crystal, functional, remark, decadic logarithm of k∞ in s⁻¹ at a temperature of 200 °C, decadic logarithm of k∞ in s⁻¹ at a temperature of 300 °C, decadic logarithm of k∞ in s⁻¹ at a temperature of 400 °C
gas-phase reaction NbHF4 → NbF3 + HF, transition-state theory on ωB97M(2)//PBE0-D3(BJ), not checked against measurements; the products need a change of spin, -11.1, -6.7, -3.7
gas-phase reaction ZnMe(NHEt) → ZnMe(NH2) + C2H4, transition-state theory on ωB97M-V//PBE0-D3(BJ), not checked against measurements, -16.3, -11.1, -7.4
gas-phase reaction TiCpH(OMe)2 → TiCp(OMe) + MeOH, transition-state theory on r2SCAN-D4//PBE0-D3(BJ), not checked against measurements; the saddle lies below the separated products; the products need a change of spin, -11.2, -6.8, -3.7
the gas-phase reaction MoHF3 → MoF2 + HF, transition-state theory on ωB97M-V//PBE0-D3(BJ), not checked against measurements; spin-contaminated; the products need a change of spin, -15.9, -10.6, -6.9
gas-phase reaction SeHPh → Se + C6H6, transition-state theory on CCSD(T)//PBE0-D3(BJ), not checked against measurements; the products need a change of spin, -9.1, -5.3, -2.6
gas-phase reaction GeMe3Et → GeHMe3 + C2H4, transition-state theory on r2SCAN-D4//PBE0-D3(BJ), not checked against measurements, -28.7, -21.4, -16.2
gas-phase reaction Te(NHtBu)2 → Te(NH2)(NHtBu) + Me2C=CH2, transition-state theory on r2SCAN-D4//PBE0-D3(BJ), not checked against measurements, -12.8, -8.2, -5.0
gas-phase reaction Se(NHMe)2 → SeH(NHMe) + HN=CH2, transition-state theory on ωB97M(2)//PBE0-D3(BJ), not checked against measurements, -10.6, -6.3, -3.4
gas-phase reaction Se(OMe)2 → SeH(OMe) + HCHO, transition-state theory on CCSD(T)//PBE0-D3(BJ), not checked against measurements, -8.7, -4.8, -2.1
gas-phase reaction ZnMe(NEt2) → ZnMe(NHEt) + C2H4, transition-state theory on CCSD(T)//PBE0-D3(BJ), not checked against measurements, -15.8, -10.7, -7.0
gas-phase reaction InH2(SMe) → InH + MeSH, transition-state theory on PBE0-D3(BJ), not checked against measurements, -6.2, -2.8, -0.4
gas-phase reaction Sb(OEt)3 → Sb(OH)(OEt)2 + C2H4, transition-state theory on ωB97M(2)//PBE0-D3(BJ), not checked against measurements, -14.9, -10.0, -6.5
gas-phase reaction GeCl3(NHiPr) → GeHCl3 + HN=CMe2, transition-state theory on ωB97M-V//PBE0-D3(BJ), not checked against measurements, -16.4, -11.3, -7.7
the gas-phase reaction AlMe2(NEt2) → AlHMe2 + EtN=CHMe, transition-state theory on PBE0-D3(BJ), not checked against measurements; the saddle lies below the separated products, -2.2, 0.5, 2.5
the gas-phase reaction TeH(NHtBu) → Te + tBuNH2, transition-state theory on PBE0-D3(BJ), not checked against measurements; the products need a change of spin, -2.1, 0.5, 2.4
gas-phase reaction HfCp2(OiPr)2 → HfCp2H(OiPr) + Me2CO, transition-state theory on ωB97M(2)//PBE0-D3(BJ), not checked against measurements, -10.5, -6.4, -3.4